DFT results

1. Ho3Th2Pa3O16 (Im-3m, #229): HSE06 (remark: 4f levels left out) theoretical electronic band gap 4.6 eV